According to PBE, a 2D slab of NbSe$_{2}$ (niobium diselenide) (fixed NbS$_{2}$ cell) has a lowest ω$_{opt}$(Γ) (< 0 if imaginary) of 127.0 1/cm.

At the SevenNet-l3i5+D3(BJ) (machine-learned potential) level, LiGaO2 (P4/mmm) (-0.8% uniaxial strain along [001]) shows a lowest ω$_{opt}$(Γ) (< 0 if imaginary) of 82.79 1/cm.

According to PET-OMAD-S (machine-learned potential), LiInO (P4/mmm) (+4.5% biaxial strain parallel to (110)) has a lowest ω$_{opt}$(Γ) (< 0 if imaginary) of 62.22 1/cm.

According to PBE, MoTa (Cmmm) has a lowest ω$_{opt}$(Γ) (< 0 if imaginary) of 165.8 1/cm.

At the PBE level, Lu$_{2}$MgO$_{4}$ (I4/mmm) (at p = 1.5 GPa) (remark: doubtful) shows a lowest ω$_{opt}$(Γ) (< 0 if imaginary) of -170.4 1/cm.

According to PBE+D3(BJ), ScSbSe2Te (R3m) has a lowest ω$_{opt}$(Γ) (< 0 if imaginary) of 61.30 1/cm.

According to PET-OMat-S (machine-learned potential), CoAs6Te2 (P-62m) has a lowest ω$_{opt}$(Γ) (< 0 if imaginary) of -101.8 1/cm.

According to PET-MAD-S 1.6 (machine-learned potential), GaAlP2 (P3m1) (on the lattice of GaAlAs2) has a lowest ω$_{opt}$(Γ) (< 0 if imaginary) of 73.80 1/cm.

At the PET-OMat-S (machine-learned potential) level, LiPt6Pd (P4/mmm) shows a lowest ω$_{opt}$(Γ) (< 0 if imaginary) of 69.11 1/cm.

At the r²SCAN level, ordered Ta$_{0.5}$Nb$_{0.5}$As (Imm2) (-1% biaxial strain parallel to (001)) shows a lowest ω$_{opt}$(Γ) (< 0 if imaginary) of 133.8 1/cm.

According to rVV10, Ge$_{2}$As$_{2}$Te$_{5}$ (P-3m1) (+1.2% biaxial strain parallel to (0001)) has a lowest ω$_{opt}$(Γ) (< 0 if imaginary) of -84.97 1/cm.

At the MACE-MPA-0 (machine-learned potential) level, a 2D slab of SnS$_{2}$ (tin(IV) sulfide) (+1% uniaxial strain along the shortest lattice vector) shows a lowest ω$_{opt}$(Γ) (< 0 if imaginary) of 192.6 1/cm.

At the WC level, In3SbP2 (I-4m2) (-1.5% biaxial strain in the (110) plane, other dimensions held) shows a lowest ω$_{opt}$(Γ) (< 0 if imaginary) of 32.33 1/cm.

According to PET-MAD-S 1.6 (machine-learned potential), TaW2MoSi8 (P2/m) has a lowest ω$_{opt}$(Γ) (< 0 if imaginary) of 135.5 1/cm.

At the MACE-MPA-0 (machine-learned potential) level, Heusler InAu$_{2}$Y (Fm-3m) shows a lowest ω$_{opt}$(Γ) (< 0 if imaginary) of 59.64 1/cm.

According to PBEsol, ZnCdSeTe (P3m1) (+2.4% [11-20] uniaxial strain) has a lowest ω$_{opt}$(Γ) (< 0 if imaginary) of 33.02 1/cm.

According to SevenNet-l3i5 (machine-learned potential), FeCo (P-6m2) (-1% biaxial strain parallel to (0001)) has a lowest ω$_{opt}$(Γ) (< 0 if imaginary) of 134.7 1/cm.

At the MACE-MPA-0 (machine-learned potential) level, Bi$_{2}$InScO$_{6}$ (R3) shows a lowest ω$_{opt}$(Γ) (< 0 if imaginary) of 73.75 1/cm.

According to GFN1-xTB (tight binding), MoPtSe$_{4}$ (P-3m1) (remark: doubtful: it relaxed to a cell whose proportions differ from the given one's by over 8%) has a lowest ω$_{opt}$(Γ) (< 0 if imaginary) of 21.45 1/cm.

At the PET-OMAD-S (machine-learned potential) level, VWSi$_{2}$ (Pmm2) shows a lowest ω$_{opt}$(Γ) (< 0 if imaginary) of 144.4 1/cm.

At the SevenNet-0 (machine-learned potential) level, SnSi3 (Pmn21) (on the lattice of GeSi3) shows a lowest ω$_{opt}$(Γ) (< 0 if imaginary) of 60.75 1/cm.

According to PET-OMat-S+D3(BJ) (machine-learned potential), CuPt-ordered In$_{0.5}$Ga$_{0.5}$P (R3m) has a lowest ω$_{opt}$(Γ) (< 0 if imaginary) of 53.37 1/cm.

At the MACE-MPA-0 (machine-learned potential) level, HfZr2NbO8 (P-4m2) shows a lowest ω$_{opt}$(Γ) (< 0 if imaginary) of -70.96 1/cm.

At the PBEsol level, NiSi (nickel monosilicide) (Pmmn) (-1.5% [001] uniaxial strain) shows a lowest ω$_{opt}$(Γ) (< 0 if imaginary) of 183.7 1/cm.